Computed values

transition-state theory on RPBE//r2SCAN+rVV10 predicts that the reaction O-H* + SiH3Cl → O-SiH3* + HCl (first ligand exchange) on (101)-oriented alpha-cristobalite SiO2 with a silanol number of 4.9 OH/nm2 (all single silanols) (1.63 nm² surface cell) (remark: r2SCAN+rVV10 missed its lab check on barriers) has a log10 of the rate of crossing the barrier in s⁻¹ (from the gas at 1 Torr, per free site, 100 °C) of -14.2, a log10 of the rate of crossing the barrier in s⁻¹ (from the gas at 1 Torr, per free site, 200 °C) of -10.9, a log10 of the rate of crossing the barrier in s⁻¹ (from the gas at 1 Torr, per free site, 300 °C) of -8.8 and a log10 of the rate of crossing the barrier in s⁻¹ (from the gas at 1 Torr, per free site, 400 °C) of -7.3.
transition-state theory on HSE06-D3(BJ)//r2SCAN+rVV10 predicts that the reaction N-Zr(C5H5)(NH2)2* + NH3 → N-Zr(NH2)3* + CpH (co-reactant's ligand exchange; following N-H* + ZrCp(NMe2)3 → N-Zr(C5H5)(NMe2)2* + HNMe2 and then N-Zr(C5H5)(NMe2)2* + NH3 → N-Zr(C5H5)(NH2)(NMe2)* + HNMe2 and then N-Zr(C5H5)(NH2)(NMe2)* + NH3 → N-Zr(C5H5)(NH2)2* + HNMe2; the grafted Zr is bonded to one NH of the surface) on β-Si3N4(0001) with respective NH2 and NH surface densities of 6.0 and 6.0 nm⁻² (1.50 nm² surface cell) (remark: r2SCAN+rVV10 missed its lab check on barriers; a higher saddle may lie on the way) has a log10 of the rate of crossing the barrier in s⁻¹ (from the gas at 1 Torr, per free site, 100 °C) of -15.1, a log10 of the rate of crossing the barrier in s⁻¹ (from the gas at 1 Torr, per free site, 200 °C) of -11.3, a log10 of the rate of crossing the barrier in s⁻¹ (from the gas at 1 Torr, per free site, 300 °C) of -8.8, a log10 of the rate of crossing the barrier in s⁻¹ (from the gas at 1 Torr, per free site, 400 °C) of -7.0, a log10 of the rate constant of crossing the barrier in s⁻¹ (from the adsorbed state, 100 °C) of -11.3 and a log10 of the rate constant of crossing the barrier in s⁻¹ (from the adsorbed state, 200 °C) of -5.9.
transition-state theory on r2SCAN+rVV10 gives the reaction AsCl3(g) → AsCl2* + Cl* (dissociative adsorption) at the two atoms of one dimer (bare Ge and bare Ge) on otherwise hydrogen-covered germanium (001)-(2×1) surface (surface cell area 2.56 nm²) (remark: this method missed its lab check on barriers; a barrierless path may exist) a log10 of the rate of crossing the barrier in s⁻¹ (from the gas at 1 Torr, per free site, 500 °C) of 4.5, a log10 of the rate constant of crossing the barrier in s⁻¹ (from the adsorbed state, 300 °C) of 11.9, a log10 of the rate constant of crossing the barrier in s⁻¹ (from the adsorbed state, 400 °C) of 11.9 and a log10 of the rate constant of crossing the barrier in s⁻¹ (from the adsorbed state, 500 °C) of 12.0.
transition-state theory on HSE06-D3(BJ)//r2SCAN+rVV10 with a CCSD(T) cluster correction predicts that the etch step (*Si)3Si(CH3) + HF(g) → (*Si)2SiF(CH3) + *SiH (HF breaking the Si-Si back bond) on Si(111), with one H on each top Si atom (1.15 nm² cell) (remark: r2SCAN+rVV10 missed its lab check on barriers; a lower path may exist) has a log10 of the rate of crossing the barrier in s⁻¹ (from the gas at 1 Torr, per free site, 25 °C) of -33.7, a log10 of the rate of crossing the barrier in s⁻¹ (from the gas at 1 Torr, per free site, 250 °C) of -18.0, a log10 of the rate of crossing the barrier in s⁻¹ (from the gas at 1 Torr, per free site, 600 °C) of -9.5 and a log10 of the rate constant of crossing the barrier in s⁻¹ (from the adsorbed state, 25 °C) of -26.7.